r²SCAN+U gives MgFe2O4 in P4122 a calculated density of 4.52 g cm⁻³ and an energy relative to competing phases of -24 meV per atom. When MgFe2O4 (cubic, Fd-3m) is measured, the density is 4.52 g/cm³.
r²SCAN gives μ-Nb6Co7 in R-3m a calculated density of 8.94 g cm⁻³, an energy relative to competing phases of 37 meV per atom, an E_coh per atom of 5.59 eV per atom and a density of states at the Fermi energy of 0.88 per eV per atom.
r²SCAN gives cubic NbN a calculated density of 8.27 g cm⁻³, an energy relative to competing phases of 230 meV per atom, an E_coh per atom of 6.70 eV per atom and a density of states at the Fermi energy of 0.43 per eV per atom. Experiment gives it a density of 8.47 g/cm³ (δ, cubic, B1 (rock-salt), calculated from X-ray lattice constants) and a cohesive energy of 7.405 eV per atom (NaCl type).
r²SCAN+rVV10 predicts that Na2AuSb in Cmcm has a calculated density of 6.03 g cm⁻³, an energy relative to competing phases of -45 meV per atom and an E_coh per atom of 2.73 eV per atom.
r²SCAN predicts that NiAu3 in P4/mmm has a calculated density of 17.16 g cm⁻³, an energy relative to competing phases of 54 meV per atom, an E_coh per atom of 3.68 eV per atom and a density of states at the Fermi energy of 0.20 per eV per atom.
r²SCAN gives FeNb3S6 in P6_322 a calculated density of 4.90 g cm⁻³, an energy relative to competing phases of -21 meV per atom, an E_coh per atom of 5.37 eV per atom and a density of states at the Fermi energy of 0.48 per eV per atom. Measurements on it find a density of 4.98 g/cm³ (edgarite).
r²SCAN predicts that CsSrP in Pnma has a calculated density of 3.92 g cm⁻³, an energy relative to competing phases of 30 meV per atom and an E_coh per atom of 2.84 eV per atom.
r²SCAN predicts that KV4O10 in Cmcm has a calculated density of 3.37 g cm⁻³, an energy relative to competing phases of -4 meV per atom, an E_coh per atom of 5.75 eV per atom and a density of states at the Fermi energy of 0.14 per eV per atom.
r²SCAN gives TmFe3Si2 in P6/mmm a calculated density of 7.76 g cm⁻³, an energy relative to competing phases of 4 meV per atom and a density of states at the Fermi energy of 0.19 per eV per atom.
r²SCAN gives La3SbN2 in Pmmn a calculated density of 6.37 g cm⁻³, an energy relative to competing phases of 13 meV per atom and an E_coh per atom of 5.54 eV per atom.
r²SCAN+U predicts that V12O29 in C2/m has a calculated density of 3.70 g cm⁻³, an energy relative to competing phases of 27 meV per atom and a density of states at the Fermi energy of 0.06 per eV per atom.
r²SCAN gives Li7NbO6 in R3 a calculated density of 3.07 g cm⁻³, an energy relative to competing phases of 40 meV per atom and an E_coh per atom of 4.77 eV per atom.
r²SCAN+rVV10 predicts that Mg2Al2O5 in Ima2 has a calculated density of 3.51 g cm⁻³, an energy relative to competing phases of 143 meV per atom and an E_coh per atom of 5.92 eV per atom.
r²SCAN gives SrBi2O6 in P-31m a calculated density of 6.92 g cm⁻³, an energy relative to competing phases of 21 meV per atom and an E_coh per atom of 4.09 eV per atom.
r²SCAN predicts that Pt7Ag in Fm-3m has a calculated density of 19.84 g cm⁻³, an energy relative to competing phases of 6 meV per atom, an E_coh per atom of 5.34 eV per atom and a density of states at the Fermi energy of 1.24 per eV per atom.
r²SCAN+U predicts that Mg8V5O16 in P1 has a calculated density of 3.98 g cm⁻³ and an energy relative to competing phases of 44 meV per atom.
r²SCAN predicts that CaPdSn in Pnma has a calculated density of 6.48 g cm⁻³, an energy relative to competing phases of -42 meV per atom, an E_coh per atom of 3.99 eV per atom and a density of states at the Fermi energy of 0.37 per eV per atom.
r²SCAN gives Li3ReN3 in P2_1/c a calculated density of 5.10 g cm⁻³, an energy relative to competing phases of 98 meV per atom and an E_coh per atom of 4.47 eV per atom.
r²SCAN gives sulvanite-type Cu3VTe4 in P-43m a calculated density of 6.06 g cm⁻³ and an E_coh per atom of 3.48 eV per atom.
r²SCAN+rVV10 predicts that orthorhombic LaInO3 in Pnma has a calculated density of 7.18 g cm⁻³, an energy relative to competing phases of -38 meV per atom and an E_coh per atom of 5.93 eV per atom.
r²SCAN+rVV10 gives paraelectric LiNbO3 a calculated density of 4.65 g cm⁻³, an energy relative to competing phases of 34 meV per atom and an E_coh per atom of 6.17 eV per atom. As measured, LiNbO3 (trigonal 3m, R3c) has a density of 4.64 g/cm³ (single crystal).
r²SCAN+rVV10 predicts that chalcopyrite CdGeP2 in I-42d has a calculated density of 4.62 g cm⁻³, an energy relative to competing phases of -24 meV per atom and an E_coh per atom of 3.28 eV per atom. As measured, it has a density of 4.626 g/cm³ (chalcopyrite, single crystal, directly measured density).
r²SCAN predicts that MgZnSnO4 in P4_322 has a calculated density of 5.64 g cm⁻³, an energy relative to competing phases of -16 meV per atom and an E_coh per atom of 4.68 eV per atom.
r²SCAN+rVV10 gives YIn2Te4 in R-3m a calculated density of 5.49 g cm⁻³, an energy relative to competing phases of 92 meV per atom, an E_coh per atom of 3.59 eV per atom and a density of states at the Fermi energy of 0.48 per eV per atom.
r²SCAN gives ZnInGaO4 in R3m a calculated density of 6.40 g cm⁻³, an energy relative to competing phases of 22 meV per atom and an E_coh per atom of 4.46 eV per atom. When ZnInGaO4 (amorphous) is measured, the density is 5.9 g/cm³ (film, X-ray reflectivity).
r²SCAN+rVV10 gives CsI3 in Pnma a calculated density of 4.59 g cm⁻³, an energy relative to competing phases of -13 meV per atom and an E_coh per atom of 2.24 eV per atom. As measured, CsI3 (Pnma) has a density of 4.47 g/cm³.
r²SCAN predicts that DyZnPO in R-3m has a calculated density of 6.98 g cm⁻³ and an energy relative to competing phases of -44 meV per atom.
r²SCAN+rVV10 predicts that ordered ZnTe0.25Se0.75 in P-43m has a calculated density of 5.46 g cm⁻³, an energy relative to competing phases of 20 meV per atom and an E_coh per atom of 2.90 eV per atom.
GGA-PBEsol gives YRhO3 in Pnma a calculated density of 7.13 g cm⁻³ and an energy relative to competing phases of -8 meV per atom.
r²SCAN+rVV10 predicts that CdAs2 in P-3m1 has a calculated density of 6.73 g cm⁻³, an energy relative to competing phases of 209 meV per atom, an E_coh per atom of 2.41 eV per atom and a density of states at the Fermi energy of 0.34 per eV per atom. Experimentally, CdAs2 (tetragonal, I4122) has a density of 5.64 g/cm³.
LDA predicts that La5Si3 in P63/mcm has a calculated density of 5.85 g cm⁻³, an energy relative to competing phases of 99 meV per atom and a density of states at the Fermi energy of 1.67 per eV per atom. Experiment gives La5Si3 (I4/mcm) a density of 5.828 g/cm³ (X-ray).
r²SCAN predicts that TaMnIr2 in P4/mmm has a calculated density of 17.39 g cm⁻³, an energy relative to competing phases of -10 meV per atom, an E_coh per atom of 6.96 eV per atom and a density of states at the Fermi energy of 0.54 per eV per atom.